In2GaAs3 in Cc by DFT-PBEsol -> ΔH_f -0.23 eV per atom
rock-salt PbSe in Fm-3m, (110) surface, 8.8 Å film by DFT-HSE06 -> calculated bandgap energy 1.77 eV [observed: bulk PbSe (Fm-3m): band gap 0.27 eV (approximate)]
Cr in Im-3m, (001) surface, 7.0 Å film by DFT-PBEsol (remark: doubtful) -> average nearest-neighbor distance ⟨d_NN⟩ 2.374 Å, slab thickness between the outermost nuclei 5.384 Å, shortest nearest-neighbor distance 2.353 Å
InAlPAs in No. 156, (11-20) face, slab thickness = 6.1 Å by DFT-PBEsol -> E_vac − E_VBM 5.38 eV